r²SCAN predicts that rhombohedral Au4Ti5N4 (#166) (plane: (0 0 1), along: 1 0 0) has an ideal shear strength of the (001) planes along a of 2.1 GPa and a shear strain at the peak stress of 5 %.